{"compound": "N dangling bond (backed by two Si) near the interface of nitrided SiO2 on Si0.75Ge0.25(110) strained to Si", "system": "0.3 Å into the amorphous SiO2 from interface 2, total charge +1, reaction: N-H + H in a bond of the channel → bare N + H2", "method": "HISS + transition-state theory with a kT/h prefactor", "remark": "one path at one site in one model; the atom ends bonded to another, not bare; a route with other bond changes is lower; not checked against measurements", "log10 of the zero-point-corrected reverse rate per second (at 125 °C)": -12.8, "log10 of the zero-point-corrected reverse rate per second (at 400 °C)": -2.1}
{"compound": "Si(001)/Si4O5N2 interface", "system": "Si dangling bond (backed by three Si, a centre of the Pb family) near the interface, 0.9 Å into the Si from interface 1, total charge 0, reaction: Si• + H2 → Si-H + H", "method": "LC-ωPBE + transition-state theory with a kT/h prefactor", "remark": "one path at one site in one model; the released atom ends up bonded, not free; the same calculation in HSE06 missed its lab check", "log10 of the zero-point-corrected reverse rate per second (at 125 °C)": 7.2, "log10 of the zero-point-corrected reverse rate per second (at 400 °C)": 9.8}